Simulation summary

1. monoclinic Sr2Bi2O2Te3 (C2/m, #12), neutral oxygen vacancy defect, 27-atom cell, μi = μi(pure element): r²SCAN formation energy 3.79 eV